Formula	Space group	System	Theory	Remark	Result
GeSiO4	C2	-	DFT (PBEsol)	doubtful	hole mass (harmonic mean over directions) 4.593 m_e
SrCaTi2O6	P4/mmm	-	SevenNet-l3i5 (machine-learned potential)	-	formation energy -3.11 eV per atom
PtSTe	P-6m2	-	DFT-LDA	-	volume 20.1 Å³ per atom
GeSn5N8	R-3m	-	PET-OMat-S (machine-learned potential)	-	volume 13.1 Å³ per atom
GeSi3	Pmm2	at 3 GPa	GFN1-xTB (tight binding)	-	theoretical band gap 0.19 eV
CoNiSi4	R-3m	+2% uniaxial deformation along [11-20], cell otherwise fixed	DFT (PBEsol)	-	mean distance to the nearest neighbour 2.288 Å; shortest distance from Si to its first shell of neighbours 2.253 Å; longest distance from Si to its first shell of neighbours 2.697 Å
AgCuSn	I4mm	at 16 GPa	MACE-MPA-0 (machine-learned potential)	-	volume 15.8 Å³ per atom
Cd2GeSiO6	R3	uniaxially strained by +0.8% along [0001]	r2SCAN meta-GGA	without LO-TO splitting	highest zone-center phonon 742 cm⁻¹
ZrNbCSi	R3m	-	PW91	doubtful: it includes the strain energy of another functional's geometry	formation energy -0.57 eV per atom
TlMnLaMoO6	F-43m	-	DFT (PBE)	-	magnetic moment 0.35 μB per atom
AlCu	P4/mmm	-	vdW-DF-cx	without LO-TO splitting	highest zone-center phonon 282 cm⁻¹
zinc-blende GaSb	F-43m	-2.4% uniaxial strain along [001], other dimensions held	DFT-LDA	-	lowest optical phonon at the zone centre (negative if imaginary) 233.4 cm⁻¹